pristine RuAl(110), surface Al atom (bonded to 6 Ru and 3 Al, and to C and S of the adsorbate; 0.2 Å below the adsorbate-free surface's top heavy atom) beside reacted thiophene (rearranged), adsorbed at an areal density of 1.00/nm² | RPBE ΔSCF on r2SCAN+rVV10 geometries (remark: its lab check passed, but had no case like this; its calibration, in a metal, may not carry over; other products may be lower) | core-level Al 2p3/2 binding energy (from the Fermi level, calibrated to one measured line): 72.23 eV
clean W(110), Al atom (in C2H5Al; bonded to C, and to 4 W of the surface) of reacted AlEt3 (split into C2H5Al (on W) and 2 × C2H5 (on W)), adsorbed at an areal density of 0.88/nm² | PBEsol ΔSCF on r2SCAN+rVV10 geometries (remark: its lab check passed, but had no case like this; its calibration, in a metal, may not carry over; other products may be lower) | core-level Al 2p3/2 binding energy (from the Fermi level, calibrated to one measured line): 71.95 eV